Relaxed structures from a DFT study of these cases:
- atomic P on the Pt(111) surface; 2.1 P atoms/nm²
- subsurface interstitial P under the Pt(111) surface; 2.1 P atoms/nm²
- inward diffusion of P at the Pt(111) surface; 2.1 P atoms/nm²
- outward diffusion of P at the Pt(111) surface; 2.1 P atoms/nm²
- the transition state for diffusion of P into the Pt(111) surface; 2.1 P atoms/nm²

They can include metastable forms, forms that only their symmetry keeps from distorting, and reference structures, such as a clean host or a free molecule. Many lattices were held, and may come from another functional. Learned potentials proposed many of the starting structures, and made any amorphous part.

A slab (1 P and 42 Pt atoms), relaxed in rev-vdW-DF2 with the first 14 atoms held:
43
Lattice="7.3901 0 0 -3.695 6.4 0 0 0 24.9" pbc="T T F"
Pt 4.223 0.61 5.5
Pt -0.528 1.524 5.5
Pt 2.111 2.438 5.5
Pt 4.751 3.352 5.5
Pt 0 4.267 5.5
Pt 2.639 5.181 5.5
Pt -2.112 6.095 5.5
Pt 5.807 0.305 7.781
Pt 1.056 1.219 7.781
Pt 3.695 2.133 7.781
Pt -1.056 3.048 7.781
Pt 1.584 3.962 7.781
Pt 4.223 4.876 7.781
Pt -0.528 5.79 7.781
Pt 5.275 1.83 10.048
Pt 0.532 2.744 10.048
Pt 3.695 6.395 10.047
Pt 2.639 0.911 10.055
Pt 3.168 3.657 10.059
Pt -1.581 4.572 10.055
Pt 1.053 5.487 10.055
Pt 4.222 0.612 12.329
Pt -0.528 1.523 12.301
Pt 2.113 2.435 12.327
Pt 4.752 3.354 12.328
Pt 0.003 4.265 12.329
Pt 2.636 5.18 12.327
Pt -2.114 6.093 12.329
Pt 5.803 0.302 14.597
Pt 1.058 1.216 14.597
Pt 3.686 2.127 14.615
Pt -1.055 3.05 14.598
Pt 1.584 3.971 14.615
Pt 4.232 4.87 14.616
Pt -0.529 5.789 14.618
Pt 7.371 0.01 16.895
Pt 5.299 1.837 16.895
Pt 0.526 2.719 16.896
Pt 3.167 3.655 16.927
Pt 2.622 0.971 16.995
Pt -1.627 4.525 16.997
Pt 1.114 5.469 16.995
P -0.528 5.789 18.529

A slab (1 P and 42 Pt atoms), relaxed in rev-vdW-DF2 with the first 14 atoms held:
43
Lattice="7.3901 0 0 -3.695 6.4 0 0 0 24.9" pbc="T T F"
Pt 4.223 0.61 5.5
Pt -0.528 1.524 5.5
Pt 2.111 2.438 5.5
Pt 4.751 3.352 5.5
Pt 0 4.267 5.5
Pt 2.639 5.181 5.5
Pt -2.112 6.095 5.5
Pt 5.807 0.305 7.781
Pt 1.056 1.219 7.781
Pt 3.695 2.133 7.781
Pt -1.056 3.048 7.781
Pt 1.584 3.962 7.781
Pt 4.223 4.876 7.781
Pt -0.528 5.79 7.781
Pt 0.528 2.744 10.046
Pt -0.001 0.001 10.055
Pt 2.641 0.909 10.053
Pt 5.272 1.831 10.053
Pt 3.168 3.657 10.055
Pt -1.583 4.573 10.055
Pt 1.061 5.492 10.053
Pt 4.224 0.612 12.342
Pt -0.533 1.529 12.316
Pt 2.112 2.436 12.315
Pt 4.753 3.354 12.328
Pt 0.005 4.272 12.314
Pt 2.638 5.183 12.328
Pt -2.11 6.1 12.327
Pt 5.807 0.313 14.624
Pt 1.068 1.227 14.604
Pt 3.695 2.136 14.623
Pt -1.057 3.043 14.605
Pt 1.578 3.975 14.603
Pt 4.225 4.882 14.589
Pt -0.523 5.795 14.623
Pt 0.038 0 16.9
Pt 0.532 2.751 16.904
Pt 3.16 3.698 16.899
Pt -1.604 4.552 16.901
Pt 2.585 0.938 17.001
Pt 5.326 1.878 17.003
Pt 1.074 5.435 17.001
P 4.226 0.616 18.535

A slab (1 P and 42 Pt atoms), relaxed in rev-vdW-DF2 with the first 14 atoms held:
43
Lattice="7.3901 0 0 -3.695 6.4 0 0 0 24.9" pbc="T T F"
Pt 4.223 0.61 5.5
Pt -0.528 1.524 5.5
Pt 2.111 2.438 5.5
Pt 4.751 3.352 5.5
Pt 0 4.267 5.5
Pt 2.639 5.181 5.5
Pt -2.112 6.095 5.5
Pt 5.807 0.305 7.781
Pt 1.056 1.219 7.781
Pt 3.695 2.133 7.781
Pt -1.056 3.048 7.781
Pt 1.584 3.962 7.781
Pt 4.223 4.876 7.781
Pt -0.528 5.79 7.781
Pt 2.639 0.914 10.035
Pt 7.386 0.003 10.057
Pt 5.282 1.823 10.056
Pt 0.53 2.749 10.055
Pt 3.171 3.658 10.058
Pt -1.591 4.571 10.056
Pt 1.055 5.481 10.057
Pt 4.213 0.603 12.319
Pt -0.521 1.53 12.335
Pt 2.12 2.433 12.319
Pt 4.751 3.342 12.337
Pt -0.012 4.27 12.335
Pt 2.638 5.18 12.341
Pt -2.115 6.106 12.319
Pt 5.788 0.357 14.635
Pt 1.546 3.921 14.634
Pt 4.277 4.865 14.636
Pt -0.513 5.8 14.649
Pt 1.056 1.2 14.652
Pt 3.679 2.142 14.651
Pt -1.055 3.048 14.66
P 2.635 5.18 16.224
Pt 2.647 0.915 16.955
Pt 5.317 1.812 17.001
Pt 0.534 2.78 17
Pt -1.606 4.555 17
Pt 0.126 0.151 17.505
Pt 3.245 3.479 17.51
Pt 0.87 5.517 17.524

A slab (1 P and 42 Pt atoms), relaxed in rev-vdW-DF2 with the first 14 atoms held:
43
Lattice="7.3901 0 0 -3.695 6.4 0 0 0 24.9" pbc="T T F"
Pt 4.223 0.61 5.5
Pt -0.528 1.524 5.5
Pt 2.111 2.438 5.5
Pt 4.751 3.352 5.5
Pt 0 4.267 5.5
Pt 2.639 5.181 5.5
Pt -2.112 6.095 5.5
Pt 5.807 0.305 7.781
Pt 1.056 1.219 7.781
Pt 3.695 2.133 7.781
Pt -1.056 3.048 7.781
Pt 1.584 3.962 7.781
Pt 4.223 4.876 7.781
Pt -0.528 5.79 7.781
Pt 2.608 0.93 10.06
Pt 5.28 1.829 10.05
Pt 0.536 2.764 10.055
Pt 3.146 3.654 10.056
Pt -1.555 4.595 10.059
Pt 1.071 5.468 10.057
Pt 3.7 6.365 10.059
Pt 4.145 0.514 12.282
Pt -0.394 1.503 12.28
Pt 4.71 3.478 12.28
Pt 2.16 2.462 12.45
Pt -0.001 4.223 12.449
Pt -2.105 6.099 12.442
Pt 2.606 5.214 12.451
P 5.285 1.834 13.693
Pt 1.023 1.207 14.796
Pt 1.599 3.98 14.788
Pt 4.291 4.862 14.796
Pt -0.507 5.868 14.798
Pt 5.884 0.163 15.03
Pt 3.545 2.184 15.03
Pt -0.932 3.19 15.012
Pt 5.312 1.858 17.213
Pt 0.622 2.749 17.235
Pt 3.19 3.754 17.246
Pt 0.076 0.046 17.26
Pt 2.666 0.898 17.266
Pt -1.584 4.629 17.25
Pt 1.037 5.473 17.252

A slab (1 P and 42 Pt atoms), relaxed in rev-vdW-DF2 with the first 14 atoms held:
43
Lattice="7.3901 0 0 -3.695 6.4 0 0 0 24.9" pbc="T T F"
Pt 4.223 0.61 5.5
Pt -0.528 1.524 5.5
Pt 2.111 2.438 5.5
Pt 4.751 3.352 5.5
Pt 0 4.267 5.5
Pt 2.639 5.181 5.5
Pt -2.112 6.095 5.5
Pt 5.807 0.305 7.781
Pt 1.056 1.219 7.781
Pt 3.695 2.133 7.781
Pt -1.056 3.048 7.781
Pt 1.584 3.962 7.781
Pt 4.223 4.876 7.781
Pt -0.528 5.79 7.781
Pt 2.633 0.907 10.038
Pt 0.521 2.741 10.049
Pt 5.274 1.825 10.065
Pt 3.168 3.653 10.053
Pt -1.589 4.565 10.061
Pt 1.053 5.48 10.056
Pt 3.682 6.399 10.061
Pt 4.223 0.616 12.321
Pt 2.106 2.424 12.302
Pt 4.746 3.363 12.348
Pt 0.005 4.256 12.329
Pt 2.635 5.181 12.345
Pt -2.123 6.091 12.315
Pt -0.546 1.515 12.352
Pt 1.074 1.237 14.597
Pt 3.716 2.2 14.615
Pt -1.04 3.054 14.639
Pt 1.578 3.986 14.614
Pt -0.501 5.841 14.567
Pt 5.765 0.289 14.709
Pt 4.246 4.9 14.654
Pt 2.86 1.085 16.94
Pt 0.549 2.688 16.913
Pt -1.304 4.805 16.862
P 5.558 0.283 16.972
Pt 3.027 3.848 16.96
Pt 0.39 0.032 17.05
Pt 5.19 2.432 17.205
Pt 0.944 5.063 18.067

A slab (1 P and 42 Pt atoms), relaxed in rev-vdW-DF2 with the first 14 atoms held:
43
Lattice="7.3901 0 0 -3.695 6.4 0 0 0 24.9" pbc="T T F"
Pt 4.223 0.61 5.5
Pt -0.528 1.524 5.5
Pt 2.111 2.438 5.5
Pt 4.751 3.352 5.5
Pt 0 4.267 5.5
Pt 2.639 5.181 5.5
Pt -2.112 6.095 5.5
Pt 5.807 0.305 7.781
Pt 1.056 1.219 7.781
Pt 3.695 2.133 7.781
Pt -1.056 3.048 7.781
Pt 1.584 3.962 7.781
Pt 4.223 4.876 7.781
Pt -0.528 5.79 7.781
Pt 5.265 1.815 10.048
Pt 0.518 2.742 10.046
Pt 2.629 0.91 10.071
Pt 3.147 3.653 10.057
Pt -1.577 4.572 10.055
Pt 1.05 5.48 10.075
Pt 3.69 6.382 10.061
Pt -0.508 1.515 12.298
Pt 4.754 3.405 12.3
Pt 4.208 0.593 12.379
Pt 2.11 2.442 12.372
Pt 0.021 4.246 12.38
Pt 2.638 5.168 12.381
Pt -2.104 6.091 12.36
P 4.475 2.111 14.122
Pt 1.004 1.248 14.59
Pt 5.84 0.266 14.695
Pt 1.665 3.966 14.733
Pt 4.296 4.906 14.712
Pt -0.496 5.811 14.691
Pt -0.969 3.1 14.774
Pt 3.176 1.856 15.857
Pt -0.016 0.383 17.007
Pt 0.666 3.051 17.147
Pt -1.505 4.848 17.065
Pt 1.042 5.889 17.103
Pt 5.416 2.221 17.217
Pt 3.203 4.152 17.161
Pt 2.334 0.899 18.035

A slab (1 P and 42 Pt atoms), relaxed in rev-vdW-DF2 with the first 14 atoms held:
43
Lattice="7.3901 0 0 -3.695 6.4 0 0 0 24.9" pbc="T T F"
Pt 4.223 0.61 5.5
Pt -0.528 1.524 5.5
Pt 2.111 2.438 5.5
Pt 4.751 3.352 5.5
Pt 0 4.267 5.5
Pt 2.639 5.181 5.5
Pt -2.112 6.095 5.5
Pt 5.807 0.305 7.781
Pt 1.056 1.219 7.781
Pt 3.695 2.133 7.781
Pt -1.056 3.048 7.781
Pt 1.584 3.962 7.781
Pt 4.223 4.876 7.781
Pt -0.528 5.79 7.781
Pt 0.524 2.734 10.038
Pt -1.587 4.568 10.05
Pt 2.637 0.907 10.056
Pt 5.267 1.824 10.062
Pt 3.166 3.652 10.066
Pt 1.059 5.479 10.053
Pt 3.692 6.391 10.06
Pt 4.222 0.608 12.347
Pt -0.536 1.518 12.314
Pt 2.115 2.443 12.321
Pt -0.001 4.251 12.302
Pt 2.639 5.189 12.348
Pt -2.103 6.082 12.328
Pt 4.735 3.339 12.353
Pt 1.083 1.268 14.564
Pt -1.037 3.064 14.596
Pt 1.605 4.025 14.614
Pt 4.241 4.883 14.636
Pt -0.531 5.814 14.614
Pt 5.83 0.325 14.656
Pt 3.655 2.116 14.715
Pt 0.276 0.24 16.859
Pt 0.737 2.916 16.94
Pt -1.574 4.516 16.914
Pt 5.656 1.861 17.048
P 3.432 2.113 16.979
Pt 0.902 5.679 16.961
Pt 3.068 4.267 17.189
Pt 2.516 0.49 18.075
